Simulation summary

Rb8Cu5Pd7S16 (P-1) was studied in r2SCAN+rVV10, where its formation energy per atom equals -0.76 eV/atom. Within r2SCAN+U+rVV10, CrSi4O11 (P1) is found to have a formation energy per atom of -2.64 eV/atom. monoclinic VMg5O6 (C2/m, no. 12) was studied in r²SCAN, where its formation energy per atom equals -2.83 eV/atom. Within r²SCAN, monoclinic Sc6Ge (P2_1, no. 4) is found to have a formation energy per atom of -0.29 eV/atom. rhombohedral NiCa6LiGe2O12 (R32, no. 155) was studied in r²SCAN, where its formation energy per atom equals -2.56 eV/atom. Within r²SCAN, triclinic RuCa2O5 (P-1, no. 2) is found to have a formation energy per atom of -2.11 eV/atom. orthorhombic AlNiTcCrV2B4 (Pmm2, no. 25) was studied in r²SCAN, where its formation energy per atom equals -0.62 eV/atom. orthorhombic Li2VPO4F2 (Pnma, no. 62) was studied in HSE, where its formation energy per atom equals -2.78 eV/atom. Within r²SCAN, cubic In3Pd4Ge (Im-3m, no. 229) is found to have a formation energy per atom of -0.44 eV/atom. Within r²SCAN, trigonal Sn2InAu2Si3 (P-3m1, no. 164) is found to have a formation energy per atom of -0.02 eV/atom. Within r²SCAN, hexagonal ScGe3N5 (P6_3/m, no. 176) is found to have a formation energy per atom of -0.56 eV/atom. Within r²SCAN, InMoO (P-421m) is found to have a formation energy per atom of -0.91 eV/atom.